TaNbCTe2 [No. 156] was studied in r2SCAN+rVV10, where its heat of formation equals -0.59 eV/atom.